Computed values

[DFT-PBE] TaVCaSrO6 (Pmmm, No. 47): average bond length from Ca to its 12 closest atoms = 2.800 Å